{"formula": "PbZn7O8", "sg": "P3m1", "xc": "HSE06", "computed electronic band gap [eV]": 2.41}
{"formula": "RhPt₃", "sg": "Pm-3m", "case": "+1.2% biaxial strain in the (001) plane", "xc": "LAK", "DOS near E_F (about ±0.2 eV) [states/eV per atom]": 1.839, "mean Fermi velocity ⟨v_F⟩ [10⁵ m/s]": 3.280, "energy relative to the unstrained structure [meV atom⁻¹]": 2.966, "average in-plane stress (σ_xx + σ_yy)/2 (tensile > 0) [GPa]": 2.510}
{"formula": "SnBr₂", "sg": "Pnma", "case": "-1.5% uniaxial strain along [001]", "xc": "evGW@r2SCAN", "computed direct gap E_g,dir [eV]": 3.867, "measured": "unstrained SnBr2 (Pnma): band gap = 3.4 eV"}
{"formula": "Co6PtPd", "sg": "P4/mmm", "case": "+3.6% uniaxial strain along [110]", "xc": "LDA", "DOS near E_F (about ±0.2 eV) [states/eV per atom]": 1.170, "near-E_F spin polarization [%]": -71.84, "maximum atom-resolved spin moment [μ_B]": 1.827}
{"formula": "Hg₃Be₂S₅", "sg": "R3m", "case": "-1% uniaxial strain along [0001]", "xc": "r²SCAN", "average volume per atom [Å^3/atom]": 21.0}
{"formula": "LaY₂Al₃O₉", "sg": "Cm", "xc": "HSE06", "volumetric mass density [g/cm^3]": 4.939, "nearest-neighbor distance averaged over all atoms [Å]": 1.895, "a-axis length [Å]": 12.92, "unit cell dimension b [Å]": 3.267, "c [Å]": 8.658, "∠(a, c) of the conventional cell [deg]": 94.57}
{"formula": "coesite (SiO2)", "sg": "C2/c", "case": "-0.8% biaxial strain in the (010) plane", "xc": "PET-MAD-S 1.6 (machine-learned potential)", "energy relative to the unstrained structure [meV atom⁻¹]": 1.066, "average in-plane stress (σ_xx + σ_yy)/2 (tensile > 0) [GPa]": -1.871}
{"formula": "ordered SrAuP₀.₅As₀.₅", "sg": "P-6m2", "case": "-1.2% uniaxial strain along [11-20]", "xc": "PBEsol", "energy relative to the unstrained structure [meV atom⁻¹]": 1.408, "axial stress under uniaxial loading (tensile positive) [GPa]": -1.586}